* HfNbTi2O8 [Cmmm]: PBEsol+DMFT long-time d-shell moment in the paramagnet (maximum over sites) 0.655 μ_B, largest instantaneous d-shell magnetic moment 1.495 μ_B, quasiparticle mass enhancement 1/Z 2.123
* tetragonal Cu2InMnSe4 [I-42m]: PBEsol+DMFT long-time d-shell moment in the paramagnet (maximum over sites) 4.198 μ_B, largest instantaneous d-shell magnetic moment 4.280 μ_B
* tetragonal Pd5AgP [P4/mmm]: PBEsol+DMFT long-time d-shell moment in the paramagnet (maximum over sites) 0.009 μ_B, largest instantaneous d-shell magnetic moment 0.706 μ_B
* monoclinic LaBi3Fe4O12 [Pm]: PBEsol+DMFT long-time d-shell moment in the paramagnet (maximum over sites) 4.688 μ_B, largest instantaneous d-shell magnetic moment 4.716 μ_B
* H-phase Ti2AlN: PBEsol+DMFT long-time d-shell moment in the paramagnet (maximum over sites) 0.087 μ_B, largest instantaneous d-shell magnetic moment 1.553 μ_B
* orthorhombic copper stannate (CuSnO3) [Pmma]: PBEsol+DMFT long-time d-shell moment in the paramagnet (maximum over sites) 0.922 μ_B, largest instantaneous d-shell magnetic moment 0.969 μ_B
* MoRu6, (001) film, about 12 Å thick ({210} on the underlying cubic axes), with Fe for the outermost Ru: PBEsol+DMFT long-time d-shell moment in the paramagnet (maximum over sites) 2.342 μ_B, largest instantaneous d-shell magnetic moment 2.661 μ_B
* WRu3Ge4 [R3], neutral W vacancy, 32-atom cell: PBEsol+DMFT long-time d-shell moment in the paramagnet (maximum over sites) 0.118 μ_B, largest instantaneous d-shell magnetic moment 1.497 μ_B
* Mo2CrPtN [P4/mmm], neutral Cr vacancy, 30-atom cell: PBEsol+DMFT long-time d-shell moment in the paramagnet (maximum over sites) 1.701 μ_B, largest instantaneous d-shell magnetic moment 2.615 μ_B
* CoPd [P-6m2]: PBEsol+DMFT long-time d-shell moment in the paramagnet (maximum over sites) 1.668 μ_B, largest instantaneous d-shell magnetic moment 1.904 μ_B, quasiparticle mass enhancement 1/Z 4.463
* L10 NiFe [P4/mmm], In substituting for Ni (InNi), 1 in every 16 substituted: PBEsol+DMFT long-time d-shell moment in the paramagnet (maximum over sites) 2.224 μ_B, largest instantaneous d-shell magnetic moment 2.569 μ_B
* (100)-oriented tetragonal Sr2CuGe2O7 surface [P-42_1m], film 12.4 angstroms in thickness: PBEsol+DMFT long-time d-shell moment in the paramagnet (maximum over sites) 0.945 μ_B, largest instantaneous d-shell magnetic moment 0.984 μ_B